monoclinic GeSi2O6 (space group C2, #5), neutral vacant Si site (Va_Si), 36-atom simulation cell by PBE (remark: doubtful: the moment doesn't fit the electron count, so bands are partly filled on this k-mesh) -> net spin moment of the cell 2.997 μB, largest spin moment on one atom 0.821 μB
CdBiO2Cl, neutral vacant Bi site (Va_Bi) in a sheet, 20-atom simulation cell by RPBE+D3 -> net spin moment of the cell 1 μB, largest spin moment on one atom 0.167 μB
rhombohedral ScInY2O6 (space group R3, #146), substitutional Zn on the Y site (Zn_Y) (site 2 of 2), x_Zn = 25% by PBEsol -> net spin moment of the cell 1 μB, largest spin moment on one atom 0.113 μB
rhombohedral In2Ga2P3As (space group R3m, #160), substitutional Ge on the P site (Ge_P) (site 1 of 3), x_Ge = 8.33% by r2SCANh (remark: doubtful) -> net spin moment of the cell 0.000 μB, largest spin moment on one atom 0.000 μB
β-tin nitride, substitutional C on the N site (C_N) (site 1 of 2), x_C = 12.5% by LAK (remark: doubtful) -> net spin moment of the cell 0.429 μB, largest spin moment on one atom 0.242 μB
GeLuScTiO6 (space group R3), Zr substituting for Lu, 1 in 4 by PBEsol -> net spin moment of the cell 1 μB, largest spin moment on one atom 0.210 μB
trigonal Mg3H4O5 (space group P-3m1, #164), neutral vacant H site (Va_H) (site 1 of 2), 48-atom simulation cell by PBE+D3(BJ) -> net spin moment of the cell 1.006 μB, largest spin moment on one atom 0.512 μB
rhombohedral nickel oxide (NiO) (space group R-3m, #166), neutral Li in an interstitial position (Li_i), 28-atom simulation cell by PBEsol (remark: doubtful: the moment doesn't fit the electron count, so bands are partly filled on this k-mesh) -> net spin moment of the cell 0.813 μB, largest spin moment on one atom 1.243 μB